Simulation summary

PtF₆ adsorbed on Si-terminated PtSi(011) (axes b < a < c) precovered with 5.7 Cl per nm² (lateral cell area: 1.58 nm²) was studied in rev-vdW-DF2 (remark: the surface itself rearranges; the layer rearranges into a higher form than its reference, and a lower one may exist; an adsorbed state may be short-lived), where its shortest interfacial F–Si bond, adsorbate F to surface Si equals 1.68 Å and its longest Pt–F bond in the adsorbed species equals 2.16 Å.